Calculated properties

At the BEEF-vdW on rev-vdW-DF2 geometries level, an ordered monolayer of the phosphonic acid C11H23O3P (R-PO(OH)2 → RPO3H* + ½ H2, R = undec-10-enyl) on bare Mo(110) (remark: not checked against measurements; a small difference, which magnifies errors) shows a ΔE per added molecule (3.58 → 4.09 molecules/nm², ΔE < 0 favorable) of -3.2 eV and a ΔE per added molecule (4.09 → 4.77 molecules/nm², ΔE < 0 favorable) of -3.4 eV.
At the r2SCAN+rVV10 level, one Xe atom in hydrogenated amorphous silicon carbide (SiC:H) with 42% H (modelled as Si40C44H60) (at one cell's bottleneck, centred 1.45 Å from the nearest atom of the undisturbed glass, closest contact Xe to H 2.53 Å, at the transition state) (remark: the glass is a bond-switching model) shows an ω_harm of the guest (highest mode, fixed host) of 130 1/cm and a 2nd highest guest harmonic frequency in the frozen-host approximation of 80 1/cm.
According to LC-ωPBE-D3(BJ)/SMD//B3LYP-D4 with no outer waters, the aqueous conversion of [Co(C7H6N2)(H2O)5]²⁺ (octahedral, quartet, ligand bound by 1 ring N, protonated at ring N) to [Co(C7H6N2)(H2O)4]²⁺ (trigonal bipyramidal, quartet, ligand bound by 1 ring N, protonated at ring N) (balanced by liquid water; ligand, in any protonation state: benzimidazole) (remark: not checked against measurements) has a ΔG°(25 °C) of 11.9 kJ mol⁻¹.
According to r2SCAN+rVV10 on r2SCAN geometries, cleavage through a sheet of interstitial H in the (111) plane of Cu in Fm-3m (36.17 H per nm² or 2 per primitive cell of the plane, neutral cell, cut between atomic planes 2.06 Å apart) (remark: the guests by themselves already part the crystal) has a relaxed ΔW_sep per H atom (bulk-to-surface E_seg, negative if embrittling) of -0.57 eV and a relative change in relaxed work of separation with respect to the pure crystal of -88.3 %.
According to PBEsol on HSE06 geometries, a F_O-F_O pair in α-quartz silica in P3₂21, no. 154 (charge +1, spin 1/2, about C1 symmetry, nucleus: Si with 2 O at 1.58 Å and 2 F at 1.59 to 1.86 Å, 2.84 Å from the atom with the most spin) (remark: this charge is never the stable one; the isotropic part lacks core polarization) has an isotropic ²⁹Si hyperfine parameter A_iso of -164 MHz and an anisotropic ²⁹Si hyperfine constant b (A∥ = a + 2b) of -13.4 MHz.
At the r2SCAN on r2SCAN+rVV10 geometries level, a surface N atom (bonded to H and 2 Si; 1.8 Å below the surface's top heavy atom; one of 5 alike) of amorphous Si3N4 with 4.3 F and 4.3 NH per nm² (remark: one small patch, and a learned potential made the glass; the surface is metastable, as it has a lower form) shows a Bader atomic charge q(N) in the electronic ground state of -1.97 e, a Q_Bader of N (final state, incl. core-hole charge) of -1.63 e and a range of initial-state N 1s core-level shifts among like atoms (max − min) of 0.54 eV.
At the r2SCAN + T-matrix and Boltzmann transport level, H on N's site in wurtzite AlN in P63mc (charge -2, H relaxed off the site, like an interstitial beside a vacancy, no free-carrier scattering, 1e20 defects/cm³, averaged over directions) (remark: this method missed its lab check on dopants that give free carriers; the defect's scattering is probably a little low; its structure depends on the supercell's size) shows a reduction in lattice thermal conductivity at 300 K of 57 % and an excess thermal resistivity at 300 K of 3.8 m K/kW.
At the HSE06-D3(BJ)//r2SCAN+rVV10 with a CCSD(T) cluster correction level, the etch step (*Si)GeCl3 + Cl(g) → *Si• + GeCl4(g) (Cl• breaking the last Ge-Si back bond, from the Ge side) on mono-H-terminated Si(111), one H per top-layer Si (1.15 nm² cell) (remark: this method missed its lab check on barriers; its electronic state is in doubt; semilocal DFT tends to lower or remove radicals' barriers; the saddle covers only a later part of the step; the saddle covers only part of the step) shows a barrier for the reverse step, starting from the adsorbed products of 0.88 eV.
According to DD-RSH-CAM, a Crᵢ center in cubic strontium titanate in Pm-3m, no. 221 (remark: a lower state may be missing; this method missed its lab check on levels) has a zero-phonon transition energy for electron capture by the q = +3 defect of 2.43 eV, a reorganisation energy λ for electron capture by a centre of charge +3 of 2.59 eV, an average phonon energy ⟨ħω⟩ for electron trapping at a defect of charge +3 of 49 meV, a lower-bound estimate of the Huang–Rhys parameter S for electron trapping in charge state +3 of 53.2 and a configuration-coordinate crossing-point barrier for electron capture by the +3 charge state of 0.00 eV.
At the LDA + Kubo-Greenwood on PBEsol geometries level, amorphous Ir₆₅C₃₅ (a-Ir₆₅C₃₅) (melt-quenched, atoms at rest) (remark: the same calculation in r2SCAN missed its lab check on glasses; some light atoms bonded to each other; a learned potential made the glass) shows a residual resistivity of 160 micro-ohm cm.
According to PBE0-D3(BJ)//ωB97X-D3(BJ), gaseous VI⁻ (quartet, anion of: vanadium monoiodide) (remark: a ground state's spin is unsure) has a spin-state splitting E_sextet − E_quartet (no ZPE) of -0.12 eV.
According to harmonic transition-state theory on r2SCAN+rVV10//rev-vdW-DF2, the reaction Al(CH3)2Cl* → Al(CH3)Cl* + CH3* on Al-terminated θ-CuAl2(001) precovered with 21.9 Cu per nm² (1.46 nm² cell) (remark: the same calculation in rev-vdW-DF2 missed its lab check on clean surfaces' barriers; the surface itself rearranges; the layer rearranges into a lower form than its reference; an adsorbed state may be short-lived; it may split as it lands; the layer has a lower arrangement that the search missed; the barrier may be too high, as the path starts above the reactants' lowest state; counts from the reactant's rearranged layer; the top may be too high, as its layer is in a higher form than the reactant's; the layer is metastable; may be too fast, as any rise to the separated fragments isn't counted) has a log10 k_fwd (s⁻¹) at 200 °C of 7.4, a log10 k_fwd (s⁻¹) at 300 °C of 8.5 and a log10 k_fwd (s⁻¹) at 400 °C of 9.2.